DFT-PBE gives (H3O)YF4 (Cc) a calculated lowest direct bandgap of 7.22 eV.
DFT-HSE06 gives CsCaBi (P4/nmm) a calculated lowest direct bandgap of 1.70 eV and a calculated density of 4.62 g/cm^3.
HSEsol gives RbLuHfO4 (R3m) a calculated lowest direct bandgap of 5.53 eV, a calculated Eg (with SOC) of 5.44 eV, a calculated density of 8.61 g/cm^3 and an energy above the convex hull of competing phases of 87 meV atom⁻¹.
DFT-HSE06 gives KCd(NO2)3 (R3) a calculated lowest direct bandgap of 4.14 eV.
DFT-HSE06 gives Fe(OH)2F (Cc) a calculated lowest direct bandgap of 4.08 eV.
DFT-HSE06 gives magnesium pyrosulfate (MgS2O7) (P1) a calculated lowest direct bandgap of 7.69 eV, a calculated density of 2.48 g/cm^3 and an energy above the convex hull of competing phases of 57 meV atom⁻¹.
DFT-HSE06 predicts that layered perovskite K2SrTa2O7 has a calculated lowest direct bandgap of 4.09 eV.
r2SCAN+rVV10 gives iron oxyfluoride (FeOF) (Pmn2_1) a calculated lowest direct bandgap of 1.91 eV.
DFT-r2SCAN gives TlTaO3 (P4mm) a calculated lowest direct bandgap of 2.94 eV.
DFT-HSE06 predicts that NaTlCdTe2 (I-4m2) has a calculated lowest direct bandgap of 1.95 eV.
In experiments on PdF2 (P42/mnm), the density is 5.76 g/cm³ (tetragonal, 298 K). PBE0 predicts that rutile palladium(II) fluoride (P4_2/mnm) has a calculated lowest direct bandgap of 4.00 eV and a calculated density of 5.63 g/cm^3.
DFT-PBE predicts that BaMg2Al2N4 (P4/m) has a calculated lowest direct bandgap of 2.11 eV.
DFT-HSE06 gives InAlSb2 (P-4m2) a calculated lowest direct bandgap of 1.26 eV.
DFT-HSE06 gives BiCdS2Cl (Pnma) a calculated lowest direct bandgap of 2.79 eV.
DFT-r2SCAN gives ZnHfN2 (Pmc21) a calculated lowest direct bandgap of 3.41 eV.
DFT-HSE06 predicts that Ca2MgP2 (Pmc2_1) has a calculated lowest direct bandgap of 1.99 eV.